1. low-density amorphous structure of InGaZnO$_{4}$ at 5.24 grams per cubic centimetre, In atom (with a share of the trapped electrons; neighbours O at 2.12, 2.16 and 2.28 Å; nearest metal Zn at 2.60 Å; 1.79 Å from the defect) at an O vacancy (charge 0; the missing O was bonded to 1 In and 2 Zn; nearest metals Zn at 1.6 Å, In at 1.8 Å, Zn at 2.1 Å, Zn at 3.8 Å and In at 4.0 Å): r2SCAN (remark: such values missed their lab check, which had only other elements; a learned potential made the glass) ¹¹⁵In NMR quadrupolar coupling parameter C_Q -305 MHz, electric-field-gradient (EFG) asymmetry η 0.45